Simulation summary

| formula | symmetry | functional | superconducting temperature by anisotropic Eliashberg theory [K] | experiment |
|---|---|---|---|---|
| hexagonal NaSrBe2Ge2 | No. 194 | anisotropic Eliashberg theory in PBEsol | 2.1 | - |
| BaPtAg3 | I4mm | anisotropic Eliashberg theory in PBEsol | 0.0 | - |
| cubic V6TcSi | No. 200 | anisotropic Eliashberg theory in PBEsol | 1.3 | - |
| tetragonal Nb5Bi2 | No. 139 | anisotropic Eliashberg theory in PBEsol | 2.4 | - |
| half-Heusler MgCuSb | F-43m | anisotropic Eliashberg theory in PBEsol | 0.0 | - |
| hexagonal Ti3C2O | No. 194 | anisotropic Eliashberg theory in PBEsol | 0.0 | - |
| tetragonal ZrBi2 | No. 140 | anisotropic Eliashberg theory in PBEsol | 0.0 | - |
| orthorhombic TaNb2MoCo2 | No. 42 | anisotropic Eliashberg theory in PBEsol | 1.6 | - |
| TiTaRu2 | Fm-3m | anisotropic Eliashberg theory in PBEsol | 8.7 | - |
| Li5InB4 | P2/m | anisotropic Eliashberg theory in PBEsol | 23.4 | - |
| tetragonal Hf3Te2 | No. 139 | anisotropic Eliashberg theory in PBEsol | 0.1 | - |
| HfSb2 | P4/nmm | anisotropic Eliashberg theory in PBEsol | 1.3 | - |
| hexagonal LaMgCu | No. 189 | anisotropic Eliashberg theory in PBEsol | 3.1 | - |
| tetragonal Au2InPb3 | No. 115 | anisotropic Eliashberg theory in PBEsol | 1.6 | - |
| trigonal PtTeSe | No. 156 | anisotropic Eliashberg theory in PBEsol | 0.0 | - |
| tetragonal Pt5InP | No. 123 | anisotropic Eliashberg theory in PBEsol | 0.0 | - |
| CrB-type HfAl | No. 63 | anisotropic Eliashberg theory in PBEsol | 0.6 | - |
| SrIr2Si2 | I4/mmm | anisotropic Eliashberg theory in PBEsol | 0.0 | - |
| rhombohedral Mo2CuBe3 | No. 166 | anisotropic Eliashberg theory in PBEsol | 0.7 | - |
| PdH | P63mc | anisotropic Eliashberg theory in PBEsol | 5.4 | PdH (phase not stated): superconducting temperature = 8.8 K (H-implanted Pd, maximum, ion/Pd ratio 1.0) |
| ReTc3 | P-6m2 | anisotropic Eliashberg theory in PBEsol | 8.5 | - |
| cubic CaTl3 | No. 221 | anisotropic Eliashberg theory in PBEsol | 1.9 | superconducting temperature = 2 K |
| tetragonal SrGa4 | No. 139 | anisotropic Eliashberg theory in PBEsol | 0.0 | - |
| Ti2NbIn | Fm-3m | anisotropic Eliashberg theory in PBEsol | 0.4 | - |
| TiMo | Pm-3m | anisotropic Eliashberg theory in PBEsol | 21.3 | Ti0.5Mo0.5 (alloy, β, Im-3m): superconducting temperature = 1.8 K (polycrystal, quenched from 1100 °C, magnetic) |
| Sc2PbC | P63/mmc | anisotropic Eliashberg theory in PBEsol | 0.3 | - |
| trigonal KAuGeH | No. 156 | anisotropic Eliashberg theory in PBEsol | 1.1 | - |
| LaThBeSi3 | Pmm2 | anisotropic Eliashberg theory in PBEsol | 0.0 | - |
| ThBN | Cmcm | anisotropic Eliashberg theory in PBEsol | 0.0 | - |
| tetragonal SrAg2Si2 | No. 139 | anisotropic Eliashberg theory in PBEsol | 0.0 | - |
| CaLa5Sn2 | I4/mmm | anisotropic Eliashberg theory in PBEsol | 3.6 | - |
| tetragonal BaAgIn2Bi | No. 107 | anisotropic Eliashberg theory in PBEsol | 0.9 | - |